First-principles data

Within optB88-vdW, a (100)-oriented MnP-type platinum monosilicide surface (11.2 Å film) is found to have a density of states within about 0.2 eV of the Fermi energy of 0.263 states/eV per atom.

a (001)-oriented B20 manganese silicide surface (6.8 Å film) was studied in PBE, where its density of states within about 0.2 eV of the Fermi energy equals 0.604 states/eV per atom, its spin polarization ratio near the Fermi energy equals -30.26 % and its largest single-site spin moment (m_max) equals 2.685 μ_B.